Within MACE-MPA-0 (machine-learned potential), a neutral Ta vacancy (site 2 of 3) in ZrTa7C8 (space group I4/mmm) (32-atom cell, from the pure elements) is found to have a defect formation energy of 4.23 eV.

Within AM05, a neutral Nb-on-Ta antisite (NbTa) in Li<sub>2</sub>TaNbO<sub>6</sub> (space group R3) (relative to the pure elements, supercell of 40 atoms) (remark: doubtful: it includes the strain energy of another functional's geometry) is found to have a defect formation energy of 0.57 eV.

Within PET-MAD-S 1.6 (machine-learned potential), a neutral vacant Si site (VSi) in HfZr<sub>3</sub>Si<sub>4</sub>S<sub>4</sub> (space group I4mm) (relative to the pure elements, supercell of 24 atoms) is found to have a defect formation energy of 1.91 eV.

Within GGA-PBEsol, a neutral Si vacancy in ZrSiC2 (space group R3m) (64-atom cell, from the pure elements) is found to have a defect formation energy of 6.89 eV.